Within vdW-DF2, orthorhombic Cu4ZnHgSn2Se4Te4 in Amm2 (remark: doubtful: it includes the strain energy of another functional's geometry) is found to have a formation energy of -0.17 eV/atom.
Within LDA, AuGa2PSe2 in I-4m2 (on the lattice of AgGa2PSe2) is found to have a calculated band gap of 0.00 eV.
monoclinic intermetallic CoIrNi2Cu2 in C2/m (in the unit cell of CoIrPt2Cu2) was studied in PBEsol, where its magnetic moment equals 0.54 μB/atom.
HfFeBC in P4/nmm (+1.5% biaxial strain in the (001) plane) was studied in PBEsol (remark: not the ground state), where its lattice constant a equals 3.338 Å, its lattice constant c equals 7.555 Å, its density equals 10.14 g/cm³, its mean distance to the nearest neighbour equals 1.835 Å, its shortest distance from Hf to its first shell of neighbours equals 2.176 Å and its longest distance from Hf to its first shell of neighbours equals 2.369 Å.
Within PBEsol, AgIn2F7 in R-3m (-0.75% uniaxial strain along [0001]) is found to have a volume of 13.2 Å³/atom.
Within N12-SX, monoclinic PbBi2Te2Se2 in P2/m (under uniaxial strain of -3% in the [100] direction) is found to have a calculated smallest direct gap of 0.732 eV.
RbGeO in I4/mmm (at 3 GPa) was studied in optB88-vdW, where its density of states within about 0.2 eV of the Fermi level equals 0.219 states/eV per atom.
orthorhombic YHfNO2 in I2_12_12_1 was studied in PBEsol, where its lowest optical phonon at the zone centre (negative if imaginary) equals 11.22 cm⁻¹, its mean electronic relative permittivity equals 5.936 and its long-wavelength refractive index (mean over directions) equals 2.436.
tetragonal intermetallic Nb2Ta5 in I4/mmm was studied in PBEsol, where its density of states within about 0.2 eV of the Fermi level equals 1.340 states/eV per atom.
monoclinic BiTeSe3 in P2_1/m (P = 1.5 GPa) was studied in r2SCAN, where its volume equals 30.4 Å³/atom.
orthorhombic Zr3SiP in Cmcm was studied in r2SCAN, where its volume equals 19.9 Å³/atom.
Within rVV10, trigonal NbReSTe3 in P3m1 is found to have a density of states within about 0.2 eV of the Fermi level of 1.040 states/eV per atom.
Within LDA, cubic HfZr3Co4Pt4In4 in P-43m is found to have a magnetic moment of 0.21 μB/atom.
Within TASK, monoclinic CoPSe (cobalt phosphoselenide) in P2_1/c ((100) biaxial strain, ε_∥ = +2.4%, ε_⊥ = 0) is found to have a calculated band gap of 0.29 eV.
tetragonal intermetallic Y5CoPd4 in P4/mmm was studied in PET-OMat-S (machine-learned potential), where its lowest optical phonon at the zone centre (negative if imaginary) equals 35.95 cm⁻¹.
monoclinic lanthanum ruthenium germanide (La3Ru2Ge3) in C2/m ((010)-plane biaxial strain: +2%) was studied in PBEsol+DMFT, where its largest lasting moment of a d shell in the paramagnet equals 0.078 μB, its largest instantaneous moment of a d shell equals 1.474 μB and its mass enhancement of the quasiparticles equals 1.056.